Simulation summary

In in P63/mmc by revPBE => DOS within ~0.2 eV of E<sub>F</sub> 0.484 states/eV per atom
Ni4GeSi in Pmn21, (010) surface, 5.0 Å film by r2SCAN => DOS within ~0.2 eV of E<sub>F</sub> 0.734 states/eV per atom
ordered NiSe<sub>0.5</sub>S<sub>0.5</sub>(11-20) surface in #187, 3.6 Å thick film by LDA => DOS within ~0.2 eV of E<sub>F</sub> 1.010 states/eV per atom
orthorhombic MnP in Pnma, (100) surface, 10.4 Å film by PBE => DOS within ~0.2 eV of E<sub>F</sub> 0.639 states/eV per atom, spin polarization near E<sub>F</sub> -15.71 %, largest on-site spin moment 2.482 Bohr magnetons
L12 Fe3Ga in Pm-3m, (111) surface, 6.2 Å film by r2SCAN+rVV10 => DOS within ~0.2 eV of E<sub>F</sub> 0.650 states/eV per atom, spin polarization near E<sub>F</sub> -69.99 %, largest on-site spin moment 2.775 Bohr magnetons
O4 Pt1 Rh1 in #65 by PBE => DOS within ~0.2 eV of E<sub>F</sub> 0.655 states/eV per atom
α-lanthanum dicarbide by PBE => DOS within ~0.2 eV of E<sub>F</sub> 0.347 states/eV per atom, average Fermi velocity 7.050 10⁵ m/s
α-Sr<sub>2</sub>CrO<sub>4</sub> in #139 by PBEsol => DOS within ~0.2 eV of E<sub>F</sub> 0.371 states/eV per atom, spin polarization near E<sub>F</sub> 89.82 %, largest on-site spin moment 1.475 Bohr magnetons
Fe (iron) in #225 by r2SCAN (remark: doubtful) => DOS within ~0.2 eV of E<sub>F</sub> 1.541 states/eV per atom, average Fermi velocity 3.878 10⁵ m/s
CrB-type calcium monosilicide(100) surface, 4.5 Å thick film by LDA => DOS within ~0.2 eV of E<sub>F</sub> 1.213 states/eV per atom
Mg1 N2 Re1(11-20) surface in #194, 7.2 Å thick film by r2SCAN => DOS within ~0.2 eV of E<sub>F</sub> 0.509 states/eV per atom
Co2 Cu1(100) surface in #139, 5.1 Å thick film by PBE => DOS within ~0.2 eV of E<sub>F</sub> 0.889 states/eV per atom, spin polarization near E<sub>F</sub> -60.80 %, largest on-site spin moment 1.868 Bohr magnetons